formula & symmetry & case & functional & result \\
\hline
Cs$_5$AuO$_2$Se & P4/mmm & - & evGW0@r²SCAN & computed band gap 2.32 eV \\
Li$_2$SrGeS$_3$Se & Cm & in the Li$_2$BaGeS$_3$Se lattice & WC & mean electron mass 0.43 m_e \\
Au$_8$Zn$_2$Mg & C2/m & - & DFT-PBEsol & lowest optical phonon at the zone centre (negative if imaginary) 41.34 cm⁻¹ \\
chalcopyrite CuBSe$_2$ & - & under biaxial strain of +1% in the (100) plane & DFT-HSE06 & computed band gap 2.49 eV \\
Cd$_2$SnCuO$_4$ & Imm2 & - & DFT-r2SCAN & volume 15.7 Å³/atom \\
cubic KCdF$_3$ & Pm$\bar{3}$m & - & PBEsol+D3 & computed smallest direct gap 4.813 eV \\
Ca$_2$LiGa$_3$Al$_4$ & P$\bar{4}$m2 & in the Ca$_2$CuGa$_3$Al$_4$ lattice & DFT-PBEsol & bulk modulus 66 GPa \\
Rh$_6$Pt & C2/m & +0.8% strain applied along the [010] axis & PET-OMat-S (machine-learned potential) & energy relative to the unstrained cell 0.784 meV/atom; uniaxial stress, positive in tension 2.189 GPa \\